Calculations on Li2Rh3B2 (lithium rhodium boride) (space group Pbam) (r2SCAN-relaxed structure, c < a < b) with r2SCAN + Boltzmann transport with a constant relaxation time (remark: this method missed its lab check on Hall coefficients for a constant mean free path; the mean Hall coefficient's sign depends on the scattering that is assumed) yield a weak-field ordinary Hall coefficient at 295 K with the magnetic field along the a axis of 5.81 ×10⁻¹⁰ m³/C, a 295 K ordinary Hall coeff. (low field, B along b, − for electrons, + for holes) of 3.83 ×10⁻¹⁰ m³/C, an ordinary weak-field Hall coefficient at 295 K with the field along the c axis (negative for electron-like carriers) of -10.2 ×10⁻¹⁰ m³/C and a direction-averaged initial slope dρ_H/dB of the ordinary Hall resistivity at 295 K (negative if electron-like) of -0.191 ×10⁻¹⁰ m³/C.